Simulation summary

Calculations on Ni2Co3Ir [#164] with PET-OMat-S (machine-learned potential) yield an atomic volume of 11.7 A^3/atom.
With DFT-HSE06, we obtain for TiZr2HfO8 [#38] a computed band-gap energy of 4.37 eV.
With PBE+D2, we obtain for a (11-20)-oriented Al2CS surface [#160] (3.5 Å film) a valence band maximum below the vacuum level of 4.89 eV.
With DFT (LDA), we obtain for a (11-20)-oriented ZnCdMgO3 surface [#156] (6.3 Å film) a computed smallest valence-to-conduction band gap at the same k-point of 0.906 eV.